Cu(IO$_3$)(OH) (copper(II) hydroxide iodate) in Pnma; r²SCAN+rVV10; ratio of bulk to shear moduli (K/G): 1.63; compressional wave velocity: 3.56 km/s; shear wave velocity: 2.07 km/s; mean sound velocity v$_m$: 2.30 km/s; Debye temp.: 300 K; amorphous limit of the lattice thermal conductivity: 0.83 W/m-K
VW$_4$Mo$_4$ in Fmmm; DFT-r2SCAN (remark: metallic, and in good metals electrons carry most of the heat); ratio of bulk to shear moduli (K/G): 2.10; compressional wave velocity: 5.80 km/s; shear wave velocity: 3.13 km/s; mean sound velocity v$_m$: 3.49 km/s; Debye temp.: 417 K; amorphous limit of the lattice thermal conductivity: 1.1 W/m-K
CaMg2Cu in Cmcm; DFT-r2SCAN (remark: metallic, and in good metals electrons carry most of the heat); ratio of bulk to shear moduli (K/G): 1.93; compressional wave velocity: 4.98 km/s; shear wave velocity: 2.76 km/s; mean sound velocity v$_m$: 3.07 km/s; Debye temp.: 322 K; amorphous limit of the lattice thermal conductivity: 0.72 W/m-K
NbSbF$_{10}$ in P-1; r²SCAN+rVV10; ratio of bulk to shear moduli (K/G): 1.64; compressional wave velocity: 2.64 km/s; shear wave velocity: 1.53 km/s; mean sound velocity v$_m$: 1.69 km/s; Debye temp.: 208 K; amorphous limit of the lattice thermal conductivity: 0.54 W/m-K